First-principles data

α-cristobalite SiO2(101) with 4.9 single silanols per nm², band of the C-C stretch of CH bonded to two C and Hf (mixed with the bend of CH bonded to two C and Hf; 2 modes per cell) at the reacting site after the step O-H* + HfCp(NMe2)3 → O-Hf(C5H5)(NMe2)2* + HNMe2, 1.6 nm² cell
functional: GGA-PBEsol
remark: not checked against measurements; the product may have lower forms
IR intensity per cell with the field normal to the surface: 0.2 km/mol

Si(111), with one OH on each top Si atom, band of the bend of OH bonded to Si (5 modes per cell) at the reacting site before the step O-H* + MoO2Cl2 → O-MoO2Cl* + HCl, 1.2 nm² cell
functional: rev-vdW-DF2
remark: not checked against measurements; an idealized termination
IR intensity per cell with the field normal to the surface: 140 km/mol